First-principles data

Ta₂Fe₇NiRh₂ (space group Cmm2, #35), near configuration
functional: PBEsol
shortest Ni–Ni distance: 2.362 Å

Zr6Fe3Al8Ni (space group P-1), far pair
functional: r²SCAN
remark: not the ground state
shortest Ni–Ni distance: 5.114 Å